{"compound": "interstitial Cl in amorphous InGaZnO4 of low density (4.75 g/cm³)", "system": "at a site where it rests at charge -1 as a chloride ion, with Cl bonded to In at 2.60 Å, Zn at 2.71 Å, Fermi level at the conduction band minimum, against ½Cl2", "method": "HISS", "remark": "a learned potential made the glass; not checked against measurements; one site in one model", "formation energy at charge -1 [eV]": -1.90}
{"compound": "interstitial Cl in non-crystalline In-Zn oxide of metal ratio In:Zn = 1:2", "system": "mean over sites, Fermi level at the conduction band minimum, against ½Cl2", "method": "HSE06", "remark": "a learned potential made the glass; not checked against measurements", "formation energy at charge -1 [eV]": -0.62}